compound  symmetry  theory  remark  energy of mixing from HfNbN2 and ZrNbN2 in the P-6m2 structure [meV/atom]
HfZrNb2N4  Pmm2  PBE  doubtful: it includes the strain energy of another functional's geometry  0.536